CdZn2S3 (space group P3m1), Al substitutional on Cd, 1 out of 4 by MACE-MPA-0 (machine-learned potential) → ΔE_sub -0.87 eV
platinum, substitutional Pd dopant, 1 out of 27 by PBEsol → ΔE_sub -0.10 eV
ThOs2Si2 (space group I4/mmm), Ru substitutional on Os, 1 out of 10 by r2SCAN+rVV10 → ΔE_sub -0.46 eV
Zn3Al2S6 (space group R3), N substitutional on S (site 3 of 4), 1 out of 18 by r²SCAN → ΔE_sub 2.81 eV
MgCd5Te6 (space group P3m1), Zn substitutional on Cd (site 4 of 5), 1 out of 15 by PBE (remark: doubtful: it includes the strain energy of another functional's geometry) → ΔE_sub 0.05 eV
SnC3O8 (space group C2), B substituting for C (site 2 of 2), 1 in 6 by PBEsol → ΔE_sub -2.73 eV
ordered W0.5Mo0.5Te2 (space group Pm), Bi substitutional on Te (site 4 of 8), 1 out of 16 by PBE (remark: doubtful: it includes the strain energy of another functional's geometry) → ΔE_sub 1.05 eV
GeSi5 (space group C2/m), As substituting for Ge, 1 in 6 by PBEsol → ΔE_sub 0.33 eV